scalar-relativistic LDA run on isolated system of two neutral nitrogen atoms, lowest-energy electronic solution found, vs. two non-interacting atoms (remark: not checked against measurements) finished: potential energy of interaction with the atoms 0.05 Å apart = 10181.9 eV, potential energy of interaction with the atoms 0.07 Å apart = 6522.4 eV, potential energy of interaction with the atoms 0.1 Å apart = 3918.1 eV, potential energy of interaction with the atoms 0.125 Å apart = 2764.3 eV, potential energy of interaction with the atoms 0.15 Å apart = 2030.6 eV, potential energy of interaction with the atoms 0.2 Å apart = 1189.1 eV
r2SCAN+rVV10 run on epitaxial Co strained to the in-plane lattice of V(110), 1-monolayer film (remark: the slab's magnetism may be an artefact) finished: Φ = 4.21 eV, nearest-neighbour distance between first-layer atoms and substrate V atoms = 2.40 Å, q_Bader per atom (first layer) = -0.37 e, absolute value of the Hirshfeld-projected spin moment per atom, top layer = 1.67 Bohr magnetons, E_d − E_F of the surface layer = -1.73 eV